| Formula | Space group | Theory | Result |
|---|---|---|---|
| orthorhombic K₄AuOCl | Cmcm, no. 63 | r2SCAN+rVV10 | volume 29.7 Å³/atom |
| monoclinic Cs₂RbInO₃ | C2/m, no. 12 | r2SCAN+rVV10 | distance to the next valence band 0.01 eV |
| rhombohedral Sc₈C₄N | R3̄m, no. 166 | r2SCAN meta-GGA | sunlight absorbed by an opaque piece 60 %; daylight through a 10 nm film 35 %; width of hyperbolic range 0.00 eV; mean interband ε2 from 800 to 2500 nm 13 |
| YAsS | I4/mmm | r2SCAN meta-GGA | states at the Fermi level 0.083 per eV per atom |
| tetragonal SmCoIn₅ | P4/mmm, no. 123 | r2SCAN meta-GGA | bulk modulus 76 GPa |
| orthorhombic Ba₂VS₃F₂ | Pnma, no. 62 | r2SCAN meta-GGA | electrons per atom (filled shells, F 2p) 5.7; band centre from the valence band top (filled shells, F 2p) -4.60 eV |
| monoclinic IrPtB | P2₁/m, no. 11 | r2SCAN meta-GGA | mean Bader basin volume (Ir) 16.0 Å³; mean Bader basin volume (Pt) 16.6 Å³; mean Bader basin volume (B) 5.7 Å³ |
| trigonal MgIrTlH₆ | P312, no. 149 | r2SCAN meta-GGA | volume 12.6 Å³/atom |
| tetragonal PtAl₄B | I4₁/amd, no. 141 | r2SCAN meta-GGA | bulk modulus 134 GPa |
| hexagonal YPdSb | P6₃mc, no. 186 | r2SCAN meta-GGA | states at Fermi level with spin-orbit coupling 0.07 per eV per atom |
| Sr2LaIrO6 | R-3 | HSE06 hybrid DFT | calculated band gap 1.10 eV |
| tetragonal Cu₂MgSnTe₄ | I4̄, no. 82 | r2SCAN+rVV10 | electron effective mass 0.23 m_e |
| hexagonal Gd₃Ag₃GeSi₂ | P6̄2m, no. 189 | r2SCAN meta-GGA | field gradient Vzz (Gd) 7.90 ×10²¹ V/m²; field gradient's asymmetry (Gd) 0.38; quadrupole coupling size (Gd) 243 MHz; highest NQR line (Gd) 124 MHz; field gradient Vzz (Ag) -2.97 ×10²¹ V/m²; field gradient's asymmetry (Ag) 0.37 |
| orthorhombic Sr₄FeOsO₈ | Cmmm, no. 65 | r2SCAN+U | electron density of states mass 5.8 m_e; effective density of conduction states at 300 K 3.5e+20 per cm³; distance to the next conduction band of its spin 0.19 eV; hole mass 2.2 m_e; hole density of states mass 4.0 m_e; effective density of valence states at 300 K 2e+20 per cm³ |
| orthorhombic MgCu₆Zn₅ | Cmmm, no. 65 | r2SCAN meta-GGA | wavelength (dip in reflectance) 510 nm; reflectance (dip in reflectance) 31 % |
| orthorhombic Sm₂(CN₂)NCl | Cmmm, no. 65 | r2SCAN meta-GGA | nearest neighbours (C–N) 1.22 Å; nearest neighbours (Sm–N) 2.26 Å; nearest neighbours (Sm–Cl) 3.18 Å |
| monoclinic Ti₂NbC₂ | C2/c, no. 15 | r2SCAN meta-GGA | interband ε2 (3 eV) 13; interband ε2 (5 eV) 11 |
| cubic CrMnPtZn | F4̄3m, no. 216 | r2SCAN meta-GGA | interband ε2 (0.5 eV) 38; interband ε2 (0.75 eV) 22; interband ε2 (1 eV) 20; interband ε2 (1.25 eV) 16; interband ε2 (1.5 eV) 15; interband ε2 (2 eV) 15 |
| tetragonal Cs₂RbUF₈ | I4̄m2, no. 119 | r2SCAN+U | magnetic moment 0.08 μB/atom |
| orthorhombic Y₇Rh₂Pd₂ | Imm2, no. 44 | r2SCAN meta-GGA | plasma frequency 1.70 eV; rms Fermi velocity 1.91 ×10⁵ m/s; resistivity times mean free path 35.7 ×10⁻¹⁶ Ω m²; lowest plasma frequency 1.47 eV; highest plasma frequency 1.91 eV; resistivity times mean free path along best axis 26.9 ×10⁻¹⁶ Ω m² |
| monoclinic SbAsSe₃ | P2₁/m, no. 11 | HSE06 hybrid DFT | calculated band gap 0.57 eV |
| triclinic C₁₅H₁₀Cl₃NO₂ | P1̄, no. 2 | r2SCAN+rVV10 | distance to the next valence band 0.15 eV |
| monoclinic Fe₂Ni₃Ir | P2₁/m, no. 11 | r2SCAN meta-GGA | site moments (Ir) 0.72 μB |
| orthorhombic SrPdZn₂Sn | Imm2, no. 44 | r2SCAN meta-GGA | interband ε2 (0.5 eV) 25; interband ε2 (0.75 eV) 30; interband ε2 (1 eV) 28; interband ε2 (1.25 eV) 22; interband ε2 (1.5 eV) 28; interband ε2 (2 eV) 20 |